Computed values

Experimentally, TlO3Cl (phase not stated) has a formation enthalpy of -134 kJ/mol (298 K).
Q: What does DFT-LDA give for TlO3Cl (space group R3m)?
A: The formation energy per atom is -0.57 eV per atom.

Q: What does vdW-DF3-opt1 give for a neutral Te interstitial in Y6AlTe2 (space group P-62m) (27-atom cell, from the pure elements) (remark: doubtful: it includes the strain energy of another functional's geometry)?
A: The formation enthalpy is -0.86 eV.

Q: What does HSE06 hybrid DFT give for orthorhombic Nb4AgAu3In4 (space group Imm2, no. 44)?
A: The calculated energy band gap is 0.00 eV.

Task: estimate the DFT (PBEsol) result for cubic Cs3ScF6 (space group Fm-3m, no. 225).
Answer: volume 21.8 Å^3/atom

Task: estimate the DFT (PBEsol) result for triclinic ZnAlGaSeTe3 (space group P1, no. 1).
Answer: electron band mass 0.38 m_e

Experiment gives FeNb2O6 (Pbcn) an ordered moment of 3.87 μB (for Fe, 4.2 K).
Task: estimate the HSE06 hybrid DFT result for monoclinic FeNb2O6 (space group C2/m, no. 12).
Answer: max. atomic spin moment m_s 3.553 μ_B

Q: What does r2SCAN meta-GGA give for a neutral C vacancy in Zr3C2Si (space group P63/mmc) (36-atom cell)?
A: The average DOS within approximately ±0.4 eV of the Fermi level is 0.341 states/eV per atom.

Task: estimate the DFT (PBEsol) result for the (010) surface of monoclinic In3AlN3P (space group Cm, no. 8) (film thickness 10.7 Å).
Answer: ionization potential 4.55 eV

Task: estimate the DFT (PBEsol) result for Zr substituting for Mo in α-MoB2 (space group P6/mmm) (1 in 18).
Answer: substitution energy E_sub -2.07 eV

Q: What does SevenNet-l3i5 (machine-learned potential) give for the (010) surface of monoclinic Fe3Si4 (space group C2/m, no. 12) (film thickness 3.6 Å)?
A: The specific surface energy is 2.09 J m-2.

Task: estimate the DFT (PBEsol) result for Cs substituting for K in K2NaMnCl6 (space group I4/m) (1 in 6).
Answer: total magnetization of the cell 12 μ_B and max. atomic spin moment m_s 3.548 μ_B

Q: What does HSE12s+SOC give for an isolated sheet of monoclinic AgBrCl (space group P2_1/m, no. 11) (1-layer-thick film)?
A: The average DOS within approximately ±0.2 eV of the Fermi level is 0.923 states/eV per atom.